PBEsol gives the [001]-oriented step edge on the (110) face of iridium (space group Fm-3m, no. 225) (non-reconstructed (650) vicinal slab, 1 ML step height, 14.9 Å terrace width) (remark: rough, as it depends on the slab's thickness; such dipoles came out smaller than the few measured ones) a step dipole per period along the edge (positive values lower the work function) of 0.022 D.
LDA on rescaled PBEsol geometries predicts that the open step along [11-2] on the (111) surface of Co (space group Fm-3m) (unreconstructed, one layer high, from the vicinal (354) surface with terraces 9.8 Å wide) (remark: such dipoles came out smaller than the few measured ones) has a step dipole per period along the edge (positive values lower the work function) of 0.416 D.